{"compound": "PbAuY", "space_group": "F-43m, No. 216", "system": "(110) surface, 11.9 Å thick", "method": "PBEsol", "workfunction [eV]": 3.97}
{"compound": "rock-salt PbSe", "space_group": "Fm-3m", "system": "P substituting for Se, 1 in 16", "method": "MACE-MPA-0 (machine-learned potential)", "substitutional energy [eV]": 1.94}
{"compound": "TaNbO5", "space_group": "Pm", "system": "neutral O vacancy (next to 1 Nb and 2 Ta), 28-atom cell, from the pure elements", "method": "SevenNet-l3i5 (machine-learned potential)", "formation enthalpy [eV]": 5.39}
{"compound": "MoSeTe", "space_group": "P3m1, No. 156", "method": "HSE06@PBE", "calculated smallest direct gap [eV]": 1.327}
{"compound": "GaInS2", "space_group": "P-3m1, No. 164", "system": "2D sheet, number of layers: 1", "method": "PBE+D3", "remark": "doubtful", "valence band maximum below the vacuum level [eV]": 6.64}
{"compound": "CoRu3Y2", "space_group": "R-3m, No. 166", "system": "neutral yttrium vacancy (V_Y), 24-atom supercell", "method": "PBEsol", "N(E) within ~0.4 eV of EF [states/eV per atom]": 1.242, "spin polarization around the Fermi energy [%]": -23.35, "net spin magnetic moment per cell [μB]": 4.699, "largest atomic spin magnetic moment [μB]": 1.086}
{"compound": "B2 RhSc", "system": "neutral rhodium on the scandium site (Rh_Sc), 32-atom supercell", "method": "LDA (VWN)", "remark": "doubtful", "net spin magnetic moment per cell [μB]": 0.004}
{"compound": "GeSiO4", "space_group": "P-42_1m, No. 113", "method": "PBE", "lattice constant a [angstrom]": 4.342, "lattice constant c [angstrom]": 5.593, "ρ [g cm⁻³]": 5.189, "average nearest-neighbor distance ⟨dNN⟩ [angstrom]": 1.800, "closest atom–atom distance [angstrom]": 1.784}
{"compound": "MgSiO3", "space_group": "C2/m", "system": "(100) surface, 15.5 Å film", "method": "PBEsol", "CBM depth below vacuum [eV]": 3.26}
{"compound": "ZnInAlO4", "space_group": "Imma", "method": "SevenNet-l3i5 (machine-learned potential)", "heat of formation [eV atom⁻¹]": -2.01}
{"compound": "LaLu3O4Cl4", "space_group": "I4mm", "method": "SevenNet-l3i5 (machine-learned potential)", "remark": "doubtful: it relaxed to a cell whose proportions differ from the given one's by over 8%", "bulk modulus B0 [GPa]": 51}
{"compound": "cubic indium phosphide", "space_group": "F-43m, No. 216", "system": "(110) surface, 10.5 Å thick", "method": "Vashishta (force field)", "surface energy [J m-2]": 0.60, "experiment": "surface energy = 0.86 J/m² ((110) face, fracture surface energy)"}
{"compound": "cadmium chloride", "space_group": "Pnnm, No. 58", "system": "(001) surface, 5.8 Å thick", "method": "r²SCAN", "valence band maximum below the vacuum level [eV]": 7.60}
{"compound": "Si2CGe", "space_group": "P-4m2, No. 115", "system": "neutral silicon on the carbon site (Si_C), 32-atom supercell, referenced to the pure elements", "method": "PBEsol", "formation enthalpy [eV]": -0.49}
{"compound": "Ti2ZrHfO8", "space_group": "Pmm2, No. 25", "system": "indium replacing titanium (In_Ti) (site 1 of 2), 1 out of 4", "method": "PBE", "substitutional energy [eV]": 6.63}
{"compound": "Zr2O2STe", "space_group": "P2_1, No. 4", "method": "r²SCAN", "remark": "doubtful: it includes the strain energy of another functional's geometry", "heat of formation [eV atom⁻¹]": -2.47}
{"compound": "WC-type molybdenum monocarbide", "system": "(11-20) surface, 4.4 Å thick", "method": "PBEsol", "remark": "doubtful: it includes the strain energy of another functional's geometry", "surface energy [J m-2]": 3.71}
{"compound": "Ti2SiGe", "space_group": "C2/m, No. 12", "system": "(010) surface, 7.3 Å thick", "method": "PBE", "average nearest-neighbor distance ⟨dNN⟩ [angstrom]": 2.634, "slab thickness between the outermost nuclei [angstrom]": 5.911, "closest atom–atom distance [angstrom]": 2.563}
{"compound": "CaLi2Si", "space_group": "P4/mmm, No. 123", "system": "(110) surface, 10.0 Å thick", "method": "PBE", "surface energy [J m-2]": 0.38}
{"compound": "Al3Ga4As7", "space_group": "Cm, No. 8", "system": "neutral aluminum vacancy (V_Al) (site 1 of 3), 28-atom supercell", "method": "PBEsol", "calculated max. energy gap near EF [eV]": 0.833, "calculated E_gap (HOMO-LUMO) [eV]": 0.000}
{"compound": "SnCs4GeICl11", "space_group": "Cm, No. 8", "method": "PET-OMAD-S (machine-learned potential)", "bulk modulus B0 [GPa]": 11}
{"compound": "zinc-blende gallium arsenide", "space_group": "F-43m, No. 216", "system": "(110) surface, 4.0 Å thick", "method": "HSE06@PBE", "valence band maximum below the vacuum level [eV]": 5.62, "experiment": "ionisation energy = 5.5 eV (zinc blende, single crystal, (110) face, cleaved in UHV)"}
{"compound": "alpha-quartz SiO2", "space_group": "P3221", "system": "(0001) surface, 9.1 Å film", "method": "PBE+D3(BJ)", "remark": "doubtful: it includes the strain energy of another functional's geometry", "surface energy [J m-2]": 2.37, "experiment": "SiO2 (quartz, P3121): mean surface energy = 0.78 J/m² (powder)"}
{"compound": "SnGeSSe", "space_group": "R3m, No. 160", "method": "PET-OMAD-S (machine-learned potential)", "heat of formation [eV atom⁻¹]": -0.35}